1. interstitial oxygen in amorphous InGaZnO$_4$ quenched at 3 K/ps, where the defect of charge 0 is a peroxide species, first O coordinated to Ga at 2.02 Å and In at 2.22 Å, second to In at 2.16 and 2.24 Å: DD-PBE0 (remark: a learned potential made the glass; not checked against measurements, and a related check on crystals missed; a single hole may be bound too weakly; one site in one model) acceptor level (−1/0) below E$_c$ 1.18 eV, double acceptor level (−2/−1) below E$_c$ 1.67 eV, acceptor level (−1/0) above E$_v$ 2.50 eV, double acceptor level (−2/−1) above E$_v$ 2.01 eV